## gas-phase dissociative electron attachment e⁻ + MoCpF → MoCp⁻ + F
CCSD(T)//ωB97X-D3(BJ) results
remark: not checked against measurements; some of this molecule's thresholds have a large triples correction
thermodynamic threshold (T = 0 K): 5.46 eV